Calculations on a surface Ru atom (bonded to 9 Ru, and to F of the adsorbate; level with the adsorbate-free surface's top heavy atom; one of 4 alike) beside intact adsorbed WF6 on pristine Ru(0001) (coverage 0.99 per nm²) with r2SCAN+rVV10 yield a shortest bond length Ru-Ru of 2.59 Å, a longest bond length Ru-Ru of 2.74 Å and a bond length Ru-F (to the adsorbate) of 2.25 Å.